Calculations on Cu₂UP₂O₁₀ in C2/m, #12 (+3% isotropic strain within the (010) plane) with HSE03 yield a net moment of 0.00 μB per atom.
Calculations on SNF in P-421c with r²SCAN+D3(BJ) yield an onset of strong absorption (10 per μm) of 4.588 eV, a reflectance at 589 nm of 10.53 %, a refractive index at 589 nm of 1.961, an extinction coefficient at 589 nm of 0.000, a refractive index at 193 nm of 2.258 and an extinction coefficient at 193 nm of 0.810.
With SCAN+rVV10, we obtain for TaNbPd in P4/nmm (-4.5% biaxial strain in the (001) plane, other dimensions held) a density of states within about 0.2 eV of the Fermi level of 0.640 states/eV per atom.
With LAK, we obtain for rosiaite-type PbSb₂O₆ a mean electron mass of 0.42 electron masses.
With DFT-HSE06, we obtain for PtHf₃ in Cmcm, #63 (remark: doubtful: it includes the strain energy of another functional's geometry) an energy of formation of -0.60 eV per atom.
Calculations on V11Cu in Immm with DFT-PBEsol yield a bulk modulus of 193 GPa.
With SevenNet-0 (machine-learned potential), we obtain for NbZr2C2 in Immm an energy of formation of -0.66 eV per atom.
Calculations on CdLiLaAs₂ in P3m1, #156 (-1.5% isotropic strain within the (0001) plane) with SCAN yield a theoretical smallest direct gap of 1.299 eV.